Calculated properties

[r2SCAN+rVV10] zinc blende ZnTe, Hf atom occupying a Zn lattice site: shortest Hf–Te bond length, q = +1 = 2.77 Å, off-center displacement of Hf (charge state +1) = 0.06 Å, shortest Hf–Zn bond length, q = -1 = 2.65 Å, off-center displacement of Hf (charge state -1) = 0.32 Å, shortest Hf–Zn bond length, q = -2 = 2.65 Å, off-center displacement of Hf (charge state -2) = 0.64 Å